Simulation summary

| compound | space group | system | functional | result | expt. |
|---|---|---|---|---|---|
| Pb3S2Se | C2/c, No. 15 | -0.8% biaxial strain in the (001) plane | r2SCAN meta-GGA | theoretical direct gap Eg,dir 0.654 eV | - |
| NiMoF6 | R-3 | - | PBEsol0 | theoretical direct gap Eg,dir 2.999 eV; largest atomic spin magnetic moment 1.792 μB | - |
| KRbS | P42/mmc | - | MN15-L | theoretical direct gap Eg,dir 1.603 eV | - |
| TiK3NaS4 | P-43m, No. 215 | - | M08-SO | theoretical direct gap Eg,dir 3.477 eV | - |
| InIrTiMg | F-43m, No. 216 | - | r²SCANh | theoretical direct gap Eg,dir 1.771 eV | - |
| ZrBaSb2O8 | P-3m1, No. 164 | on the lattice of BaZrP2O8 | PBEsol0 | theoretical direct gap Eg,dir 5.376 eV | - |
| Cd3SSe2 | I-4m2, No. 119 | - | HSE06 hybrid DFT | theoretical direct gap Eg,dir 1.628 eV | - |
| Au2AsPO8 | C2 | +3.6% uniaxial strain along [010] | HSE06 hybrid DFT | theoretical direct gap Eg,dir 3.597 eV | - |
| ZnBaO2 | Cmcm, No. 63 | - | HSE06 hybrid DFT | theoretical direct gap Eg,dir 3.879 eV | - |
| rhombohedral TiBaO3 | - | +0.5% uniaxial strain along [11-20] | DFT (PBEsol) | theoretical direct gap Eg,dir 2.497 eV | unstrained TiBaO3 (P4mm): smallest direct gap 3.05 eV (298 K, optical absorption) |
| GeBiTe2Se | C2, No. 5 | +0.5% biaxial strain in the (001) plane | DD-r²SCANH | theoretical direct gap Eg,dir 0.795 eV | - |
| VZnAgO4 | I-4, No. 82 | +0.8% biaxial strain in the (100) plane | DFT-LDA | theoretical direct gap Eg,dir 2.060 eV | - |
| ScBN2 | R3m, No. 160 | - | PBEsol0 | theoretical direct gap Eg,dir 3.942 eV | - |
| Sn2Pb2STe2Se | Pm | - | rev-vdW-DF2 | theoretical direct gap Eg,dir 0.690 eV | - |
| ScYO3 | Imma, No. 74 | - | DFT-LDA | theoretical direct gap Eg,dir 3.468 eV | - |
| Sn2TiS3Se3 | P3m1, No. 156 | on the lattice of ZrSn2S3Se3 | DFT-LDA | theoretical direct gap Eg,dir 0.319 eV | - |
| Li2GeSe3 | Imm2 | +1% biaxial strain in the (001) plane | HSE06 hybrid DFT | theoretical direct gap Eg,dir 1.602 eV; total energy per atom referenced to zero strain 0.720 meV per atom; average in-plane stress (σxx + σyy)/2 (tensile > 0) 0.482 GPa | - |
| KHBr2 | C2/c, No. 15 | - | HSE06 hybrid DFT | theoretical direct gap Eg,dir 5.872 eV | - |
| HfMgSe3 | R-3, No. 148 | - | HSE06 hybrid DFT | theoretical direct gap Eg,dir 2.558 eV | - |
| InAl3N4 | R3m | - | PBE0-1/3 | theoretical direct gap Eg,dir 3.830 eV | - |
| AlGa2BP4 | R3m, No. 160 | - | r²SCAN0+SOC | theoretical direct gap Eg,dir 2.508 eV | - |
| ZnCdMg2S4 | P-4m2, No. 115 | - | r2SCAN meta-GGA | theoretical direct gap Eg,dir 2.864 eV | - |
| KNO2 | Cm | - | DFT (PBEsol) | theoretical direct gap Eg,dir 2.572 eV | - |
| In2S3 | Pbcn, No. 60 | - | SCAN+rVV10 | theoretical direct gap Eg,dir 1.046 eV | In2S3 (β, tetragonal, spinel type, I41/amd): smallest direct gap 2.03 eV |